Calculated properties

Au₂BaHfS₄ [I222, no. 23], on the lattice of BaAu2HfSe4; DFT-HSE06; computed minimum direct energy gap: 2.813 eV
CS₂ [R3̄c, no. 167]; r2SCAN+D3(BJ); computed minimum direct energy gap: 3.249 eV
C₂N₄O₄S₃ [C2/c, no. 15], -1% biaxial strain in the (001) plane; DD-r2SCANH; computed minimum direct energy gap: 4.031 eV
Zr2Pt2GaBi [I-42d], +2% biaxial strain in the (110) plane; r2SCAN+D3(BJ)-ATM; computed minimum direct energy gap: 0.870 eV
O₇Pb₂Ta₂ [C2/m, no. 12]; DFT-HSE06; computed minimum direct energy gap: 4.304 eV
AlGa₄NP₄ [R3m, no. 160], -1.5% biaxial strain in the (0001) plane; DFT-PBEsol (remark: doubtful: the gap is so narrow that the bands may be crossed or inverted); computed minimum direct energy gap: 0.076 eV
C2H7ClN4O5 [P21/c], at 2 GPa; DD-RSH-CAM; computed minimum direct energy gap: 9.240 eV
InN [R3m, no. 160]; r2SCAN50; computed minimum direct energy gap: 2.933 eV [experiment: InN (wurtzite, P63mc): band gap 0.7 eV (298 K, approximate)]
chalcopyrite AlCuS₂ [I4̄2d, no. 122], +1% biaxial strain in the (001) plane, other dimensions held; DFT-HSE06; computed minimum direct energy gap: 3.100 eV; orientationally averaged effective hole mass (harmonic average): 0.812 m_e; total energy per atom referenced to zero strain: 1.253 meV atom⁻¹; avg. in-plane stress (+ = tension): 1.396 GPa [experiment: unstrained AlCuS2 (I-42d): hole mass 1.1 m_e (single crystal, heavy holes, topmost valence band V1, from exciton translation mass 1.0-1.3, exciton reflectivity analysis); unstrained AlCuS2 (chalcopyrite, I-42d): band gap 3.5 eV]
Cu₃Se₄Ta [I4̄2m, no. 121]; DFT-r2SCAN; computed minimum direct energy gap: 0.768 eV
AsCsNa₂Se₄ [I4̄2m, no. 121], on the lattice of CsNa2SbSe4; SCAN+rVV10; computed minimum direct energy gap: 1.590 eV
MgPb2SeTe2 [Immm]; HSEsol; computed minimum direct energy gap: 1.297 eV
SSe₂ [P1, no. 1], -3.6% biaxial strain in the (001) plane; rev-vdW-DF2; computed minimum direct energy gap: 0.884 eV
CeFN [R3̄m, no. 166]; sX-LDA; computed minimum direct energy gap: 2.292 eV
orthorhombic Cu₂Se₄SiZn; DFT-PBEsol; computed minimum direct energy gap: 0.470 eV [experiment: smallest direct gap 2.35 eV (wurtz-stannite, 300 K)]
C2H6O6 [P21/c], at 1.5 GPa; DD-RSH-CAM; computed minimum direct energy gap: 8.562 eV
AsBiK₄Na₂ [P6̄m2, no. 187]; sX-LDA; computed minimum direct energy gap: 0.151 eV
Li₃PSe₄ [Pmn2₁, no. 31], -0.8% biaxial strain in the (010) plane; DFT-HSE06; computed minimum direct energy gap: 2.991 eV; orientationally averaged effective hole mass (harmonic average): 1.140 m_e; total energy per atom referenced to zero strain: 0.389 meV atom⁻¹; avg. in-plane stress (+ = tension): -0.337 GPa
CN₂O₂Y₂ [P3̄m1, no. 164]; DFT-HSE06; computed minimum direct energy gap: 5.271 eV
AlAuSe₄Ti [I4̄, no. 82]; CAM-B3LYP; computed minimum direct energy gap: 4.755 eV; median photon energy of the optical transitions: 7.632 eV
AuNCO [R-3], on the lattice of AgNCO; rev-vdW-DF2; computed minimum direct energy gap: 1.711 eV
AlBN₂ [Pca2₁, no. 29], +1.5% biaxial strain in the (001) plane; HSE06@PBE; computed minimum direct energy gap: 5.739 eV
Mg₃Se₇Zn₄ [R3m, no. 160]; DFT (LDA); computed minimum direct energy gap: 1.269 eV
Ba₃Hf₂Se₇ [I4/mmm, no. 139]; DFT-HSE06; computed minimum direct energy gap: 1.345 eV